DFT results

Formula  Symmetry  Case  Functional  Remark  Result
Pb2(C2O4)Cl2  C2/m  -  r²SCAN+rVV10  -  formation energy from the elements -1.38 eV per atom
Rb2Be5F12  #21  -  r²SCAN+rVV10  -  computed energy band gap 7.77 eV
Mn5H2F8  #60  -  r²SCAN+U  -  shear modulus G 25 GPa; Young's modulus E 68 GPa
Cs3TlTeS  #31  -  DFT-PBE  -  formation energy from the elements -0.89 eV per atom
ZrAs  #194  -  r²SCAN+rVV10  -  magnetic moment per atom 0.00 μ_B/atom
KNb2O4  Pmm2  species: O2  r²SCAN+rVV10  -  energy released on O2 uptake 8.17 eV per molecule; first-step gravimetric O2 capacity 3.2 %
K8Ni2Mo3O16  #5  -  DFT-r2SCAN  the magnetic order is undecided  magnetic moment per atom 0.07 μ_B/atom
Be2PN3  #44  spin-unpolarized  DFT-PBE  -  volume per atom 7.9 Å³ per atom
CsCuFe2S4  #8  -  DFT-r2SCAN  -  density ρ 3.23 g/cm³; E_compound − E_competing phases 56 meV/atom; cohesive energy of the solid 3.98 eV per atom
KIn(CN2)2  C2/c  -  DFT-r2SCAN  -  density ρ 3.28 g/cm³; E_compound − E_competing phases -55 meV/atom; cohesive energy of the solid 4.98 eV per atom
Y6Se11  #6  -  DFT-r2SCAN  -  bulk modulus K 73 GPa
LiScTiO4  #74  -  DFT-r2SCAN  -  density ρ 3.44 g/cm³; E_compound − E_competing phases 46 meV/atom; cohesive energy of the solid 6.36 eV per atom